DFT results

HISS+SOC run on Sc6 Se1 Te1 [Amm2], ε_biax = +2% in the (001) plane finished: calculated band gap = 0.00 eV
sX-LDA run on MgAg2GeSe4 [Ama2] finished: onset of strong absorption (10 per μm) = 2.016 eV, reflectance at 589 nm = 26.38 %, refractive index at 589 nm = 2.977, extinction coefficient at 589 nm = 0.600, refractive index at 193 nm = 2.330, extinction coefficient at 193 nm = 1.429